{"compound": "low-density a-InGaZnO4 model with ρ = 5.24 g·cm⁻³", "system": "O atom (bonded to 1 In, 1 Ga and 1 Zn; 2.97 Å from the defect) at an O vacancy holding one H (charge +1; as H on metal; the missing O was bonded to 2 Ga and 1 Zn; nearest metals Ga at 1.7 Å, Zn at 1.8 Å, Ga at 2.8 Å, Zn at 3.4 Å and Ga at 3.7 Å)", "method": "r2SCAN meta-GGA", "remark": "not checked against measurements; a learned potential made the glass; the structure isn't a minimum in HSE06; includes a lasting rearrangement of the glass; without the cell's charged background, about 0.2 eV higher per unit of positive charge; with the core hole its sign may differ", "initial-state O 1s binding-energy shift (relative to its element's mean in the defect-free film) [eV]": 0.28, "initial-state O 1s binding-energy shift (relative to the same atom without the defect) [eV]": 0.28}